Calculated properties

Compound  Case  Method  Result
exit-channel complex of the gas-phase Nb(CH3)2Cl3 + Al(CH3)3 → Nb(CH3)3Cl2 + Al(CH3)2Cl ligand exchange  singlet spin state  ωB97X-D3(BJ)  distance between the Nb and Cl atoms whose bond is broken in the reaction 2.63 Å; Nb-Cl Mayer bond order (bond broken by the reaction) 0.54; distance between the Al and C atoms whose bond is broken in the reaction 3.79 Å; Al-C Mayer bond order (bond broken by the reaction) 0.00; Nb–C separation for the bond created by the reaction 2.15 Å; Nb-C MBO (bond formed on reaction) 1.14
NbCl5···CH3CH2OH precursor complex on the gas-phase protolysis pathway to Nb(CH3CH2O)Cl4 + HCl  singlet spin state  ωB97X-D3(BJ)  distance between the Nb and Cl atoms whose bond is broken in the reaction 2.34 Å; Nb-Cl Mayer bond order (bond broken by the reaction) 1.05; distance between the H and O atoms whose bond is broken in the reaction 0.97 Å; H-O Mayer bond order (bond broken by the reaction) 0.93; Nb–O separation for the bond created by the reaction 2.28 Å; Nb-O MBO (bond formed on reaction) 0.31
gas-phase ligand exchange between NbH2Cl3 and BH3 to form NbH3Cl2 and BH2Cl  -  ωB97X-D3(BJ)  bond length r(Nb–Cl) (reactant 1, reacting bond) 2.30 Å; Nb-Cl Mayer BO (reacting bond, reactant 1) 1.08; q(Nb) (Hirshfeld, reactant 1) 0.67 e; separation between the B and H atoms of the second reactant's reacting bond 1.20 Å; Mayer bond index for the B-H bond that reacts in the second reactant 0.98; Hirshfeld charge of the boron atom in the second reactant 0.18 e